## first intermediate in the aqueous cleavage of the Si-O bond of SiF3-OGa(OH)2(H2O) (a cluster model of a silicate of Ga) by F⁻, 3 further explicit waters, etchant at 1 mol/L, associative path; at this point: adduct
B3LYP-D4/C-PCM results
distance between the central Si and the leaving O: 1.629 Å

## first intermediate in the aqueous cleavage of the Si-O bond of SiF3-OHf(OH)3 (a cluster model of a silicate of Hf) by HF2⁻, 3 further explicit waters, etchant at 1 mol/L, associative path; at this point: adduct
B3LYP-D4/C-PCM results
distance between the central Si and the leaving O: 1.623 Å